First-principles data

Formula	Functional	Minimum adsorbate–surface H–Ir distance [angstrom]	Maximum C–C bond distance in the adsorbate [angstrom]	Longest intra-adsorbate C-H bond length [angstrom]
cyclo[CH(CH3)CH2CH2CH2CH2] adsorbed on Ir(211)	rev-vdW-DF2	1.98	1.55	1.16